{"formula": "Zn substituting for Hf in amorphous Hf41Si11N48", "case": "mean over sites", "xc": "r2SCAN", "remark": "not checked against measurements; a learned potential made the glass", "ΔE_sub, reference: bulk Zn, bulk Hf [eV]": 2.87}
{"formula": "interfacial N in the Mo(110)/two-layer graphene coincidence supercell", "case": "one solute atom per 1.12 nm², matched at 16:22 surface cells, rotated by 6.2°, graphene strained by -0.1% and -2.6%", "xc": "r²SCAN+rVV10", "remark": "the same calculation in r2SCAN missed its lab check; an idealized interface, with no sites tried inside the graphene; may not be fully relaxed", "Rice-Wang cohesion enhancement per segregant atom on the graphene fracture face (negative values indicate embrittlement) [eV]": 5.22, "change in the work of separation per unit interface area, solute segregated to the graphene fracture surface [J/m²]": 0.75}
{"formula": "acetic acid adsorbed on amorphous Ta2O5 with 4.7 OH per nm²", "case": "coverage 0.79 per nm², intact", "xc": "HSE06-D3//r²SCAN+rVV10", "remark": "not checked against measurements; one small patch, and a learned potential made the glass; the surface is metastable, as it has a lower form; at best metastable, as a reacted form is lower in r2SCAN+rVV10", "electronic adsorption energy ΔE_ads, exothermic negative [eV]": -1.29}
{"formula": "fluorinated monoclinic HfO2(-111), with 18.3 F per nm²", "case": "O atom (bonded to H and O) of intact adsorbed H2O2, coverage 0.76 per nm²", "xc": "r²SCAN on r²SCAN+rVV10 geometries", "remark": "the surface is metastable, as it has a lower form; a bond of the surface opens; less sure, as electrons probably drifted into a level that the hole pulls down", "O Bader charge (core-hole state, incl. hole charge) [e]": -0.34, "extra electrons in the adsorbate's Bader volumes with the core hole relative to the ground state (overestimate of charge transfer)": 0.21}